Calculated properties

With r2SCAN+rVV10, we obtain for Zn2GaTe2Cl3 (Cm) a volumetric mass density of 4.13 g cm⁻³ and an atomization energy per atom of 2.86 eV per atom.
With r2SCAN, we obtain for Ti3Nb3HgIn (#146) a volumetric mass density of 8.45 g cm⁻³, an energy relative to competing phases of 50 meV/atom and an electronic DOS g(EF) of 1.34 per eV per atom.
With r2SCAN, we obtain for KHBr4 (#8) a volumetric mass density of 3.31 g cm⁻³ and an atomization energy per atom of 2.17 eV per atom.
Calculations on Y2CBr2 (#166) with r2SCAN+rVV10 yield a volumetric mass density of 4.92 g cm⁻³, an energy relative to competing phases of -32 meV/atom and an atomization energy per atom of 5.43 eV per atom.
With r2SCAN+rVV10, we obtain for KLiSe (#194) a volumetric mass density of 2.76 g cm⁻³, an energy relative to competing phases of 50 meV/atom and an atomization energy per atom of 3.11 eV per atom.
With r2SCAN, we obtain for LiYCu2Sb2 (P-3m1) a volumetric mass density of 6.61 g cm⁻³, an energy relative to competing phases of 21 meV/atom, an atomization energy per atom of 3.72 eV per atom and an electronic DOS g(EF) of 0.08 per eV per atom.
Calculations on Zr3SiO8 (#121) with r2SCAN yield a volumetric mass density of 5.54 g cm⁻³, an energy relative to competing phases of 47 meV/atom and an atomization energy per atom of 7.24 eV per atom.
Calculations on barium thorate (#127) with r2SCAN yield a volumetric mass density of 7.52 g cm⁻³, an energy relative to competing phases of 44 meV/atom and an atomization energy per atom of 6.89 eV per atom. Measurements on BaThO3 (phase not stated) find a density of 7.66 g/cm³.
With r2SCAN+rVV10, we obtain for Si2O3F2 (P213) a volumetric mass density of 2.73 g cm⁻³ and an atomization energy per atom of 6.04 eV per atom.
Calculations on CeRuGa2 (#63) with PBE yield a volumetric mass density of 8.37 g cm⁻³, an energy relative to competing phases of -11 meV/atom, an atomization energy per atom of 4.70 eV per atom and an electronic DOS g(EF) of 0.61 per eV per atom.
With r2SCAN, we obtain for Zr2Ru (#139) a volumetric mass density of 8.23 g cm⁻³, an atomization energy per atom of 6.33 eV per atom and an electronic DOS g(EF) of 0.909 per eV per atom.
Calculations on CuSn3As4 (#215) with r2SCAN+rVV10 yield a volumetric mass density of 5.57 g cm⁻³, an energy relative to competing phases of 56 meV/atom, an atomization energy per atom of 3.38 eV per atom and an electronic DOS g(EF) of 0.35 per eV per atom.
With r2SCAN+D4, we obtain for WSI4 (I4) a volumetric mass density of 5.29 g cm⁻³.
Calculations on Na2PdH2 (#139) with r2SCAN yield a volumetric mass density of 3.69 g cm⁻³, an energy relative to competing phases of -38 meV/atom, an atomization energy per atom of 2.51 eV per atom and an electronic DOS g(EF) of 0.07 per eV per atom.
With r2SCAN+rVV10, we obtain for orthorhombic PdSe2 (Pbca) a volumetric mass density of 6.69 g cm⁻³, an energy relative to competing phases of 9 meV/atom, an atomization energy per atom of 3.60 eV per atom and an electronic DOS g(EF) of 0.04 per eV per atom. When PdSe2 (Pbca) is measured, the density is 6.77 g/cm³ (distorted pyrite-type orthorhombic).
With r2SCAN, we obtain for Mn3SbN (P-4m2) a volumetric mass density of 6.70 g cm⁻³, an energy relative to competing phases of 30 meV/atom, an atomization energy per atom of 3.76 eV per atom and an electronic DOS g(EF) of 0.15 per eV per atom.
With r2SCAN+rVV10, we obtain for CsHgSb (#187) a volumetric mass density of 6.40 g cm⁻³, an energy relative to competing phases of -54 meV/atom, an atomization energy per atom of 1.92 eV per atom and an electronic DOS g(EF) of 0.03 per eV per atom.
Calculations on Ba2AuInO5 (P4/mmm) with r2SCAN+rVV10 yield a volumetric mass density of 7.85 g cm⁻³, an energy relative to competing phases of -17 meV/atom and an atomization energy per atom of 4.84 eV per atom.
Calculations on beta-zirconium monosilicide with r2SCAN yield a volumetric mass density of 5.62 g cm⁻³, an energy relative to competing phases of -103 meV/atom, an atomization energy per atom of 6.15 eV per atom and an electronic DOS g(EF) of 0.24 per eV per atom. In experiments on ZrSi (FeB type, Pnma), the density is 5.66 g/cm³.
Calculations on ZrPO3N (#46) with r2SCAN+rVV10 yield a volumetric mass density of 4.72 g cm⁻³, an energy relative to competing phases of -29 meV/atom and an atomization energy per atom of 6.46 eV per atom.
With optB86b-vdW, we obtain for Zr2HIBr5 (#8) a volumetric mass density of 4.65 g cm⁻³ and an energy relative to competing phases of 25 meV/atom.
With r2SCAN+rVV10, we obtain for Cs6PdAu4H18 (#121) a volumetric mass density of 5.36 g cm⁻³, an energy relative to competing phases of 2 meV/atom and an atomization energy per atom of 2.56 eV per atom.
Calculations on CaPb5Sn2 (#139) with PBE yield a volumetric mass density of 8.94 g cm⁻³, an energy relative to competing phases of 42 meV/atom, an atomization energy per atom of 3.02 eV per atom and an electronic DOS g(EF) of 0.52 per eV per atom.
With r2SCAN, we obtain for MoTcRh2 (P4/mmm) a volumetric mass density of 11.69 g cm⁻³, an energy relative to competing phases of 52 meV/atom, an atomization energy per atom of 5.86 eV per atom and an electronic DOS g(EF) of 0.64 per eV per atom.